With HSE06 + SOC, we obtain for electrons in MgGa4O7 in C2/c a Seebeck coefficient at 900 K (doping 1e+18 per cm³) of -498 μV/K, a Seebeck coefficient at 900 K (doping 1e+19 per cm³) of -302 μV/K and a Seebeck coefficient at 900 K (doping 1e+20 per cm³) of -128 μV/K.